compound; system; method; remark; unrelaxed removal energy of neutral AlF2 (all atoms fixed) [eV]
OH-terminated a-Al2O3, reconstructed, then dosed with HF at 1.8 nm⁻²; recoil ejection of AlF2 from the surface, center-of-mass impulse on AlF2 along the outward normal, with its Al atom 1.68 Å below the highest atom and 2 Al-O bonds to the substrate, cell area 1.11 nm², T = 0 K; HSE06 on r2SCAN geometries; "not checked against measurements; a learned potential made the glass"; 8.46